monoclinic HfO2 [P21/c], Nb on Hf's site next to Sn on Hf's site, in its lowest form at each charge
functional: hybrid DFT (HSE06)
remark: the supercell may bias an open shell's anisotropy; not checked against measurements
lowest principal value of the force dipole tensor at defect charge q = 0 (positive when it dilates the crystal): -4.1 eV
second-largest principal component of the elastic dipole tensor for charge state 0 (positive if the defect expands the lattice): -3.0 eV
elastic dipole tensor, max. principal value (q = 0, > 0 for expansion): -0.1 eV

GaN, Mn<sub>Ga</sub>-S<sub>N</sub> associate, in its lowest form at each charge
functional: DD-r2SCAN
remark: not checked against measurements
lowest principal value of the force dipole tensor at defect charge q = +1, Fermi level at the top of the valence band (positive when it dilates the crystal): 14.4 eV
intermediate principal component of the defect elastic dipole in charge state +1, Fermi energy at the valence-band maximum, positive for a defect that expands the host: 15.8 eV
P<sub>max</sub>(q = +1, E<sub>F</sub> = E<sub>VBM</sub>), largest eigenvalue of the elastic dipole tensor (positive = expansion): 22.7 eV

4H-SiC, Ti<sub>Si</sub>-O<sub>i</sub> associate, in its lowest form at each charge
functional: hybrid DFT (HSE06)
remark: not checked against measurements
lowest principal value of the force dipole tensor at defect charge q = +1, Fermi level at the top of the valence band (positive when it dilates the crystal): 4.6 eV
intermediate principal component of the defect elastic dipole in charge state +1, Fermi energy at the valence-band maximum, positive for a defect that expands the host: 19.9 eV
P<sub>max</sub>(q = +1, E<sub>F</sub> = E<sub>VBM</sub>), largest eigenvalue of the elastic dipole tensor (positive = expansion): 37.2 eV

β-Si<sub>3</sub>N<sub>4</sub> [P6<sub>3</sub>/m], C<sub>Si</sub>-Ge<sub>Si</sub> associate, in its lowest form at each charge
functional: DFT (r2SCAN)
remark: not checked against measurements
lowest principal value of the force dipole tensor at defect charge q = -2, Fermi level at the top of the valence band (positive when it dilates the crystal): -0.9 eV
intermediate principal component of the defect elastic dipole in charge state -2, Fermi energy at the valence-band maximum, positive for a defect that expands the host: 0.4 eV
P<sub>max</sub>(q = -2, E<sub>F</sub> = E<sub>VBM</sub>), largest eigenvalue of the elastic dipole tensor (positive = expansion): 15.2 eV